DFT results

| Compound | Symmetry | experiment | Method | net spin moment [μ_B/atom] |
|---|---|---|---|---|
| orthorhombic Th3GeSi4 | Fdd2 | - | DFT-HSE06 | 0.00 |
| orthorhombic La3As2Se | Immm | - | DFT-r2SCAN | 0.00 |
| monoclinic K2ZnZrS4 | Cm | - | DFT-r2SCAN | 0.00 |
| trigonal Nb11N14 | P31 | - | DFT-r2SCAN | 0.00 |
| tetragonal CuGa3As2Te2 | P-4m2 | - | r2SCAN+rVV10 | 0.00 |
| monoclinic KPbBiTeO6 | P21 | - | r2SCANh | 0.00 |
| rhombohedral Ti4S9 | R-3m | - | r2SCAN+rVV10 | 0.00 |
| tetragonal Ac3Co2Ni4B6C3 | I4/mmm | - | DFT-PBEsol | 0.00 |
| trigonal La2TeS2 | P-3m1 | - | r2SCAN+rVV10 | 0.00 |
| trigonal Re16CuB24 | P-3m1 | - | DFT-r2SCAN | 0.00 |
| hexagonal MnNi3 | P63/mmc | MnNi3 (Pm-3m): saturation moment per atom 1.015 μB (ordered, annealed 3 weeks at 470 C, extrapolated to infinite field and 0 K, specific magnetization) | DFT-r2SCAN | 1.42 |
| TlSe-type thallium indium sulfide | - | - | DFT-r2SCAN | 0.00 |
| orthorhombic MgZn2O3 | Cmc21 | - | r2SCAN+rVV10 | 0.00 |
| Cs4Rb2MgV2O8Te | P-3m1 | - | DFT-r2SCAN | 0.00 |
| Pd4Al3Sn | P21 | - | DFT-PBEsol | 0.00 |
| orthorhombic indium titanate | Pnma | - | r2SCAN+rVV10 | 0.00 |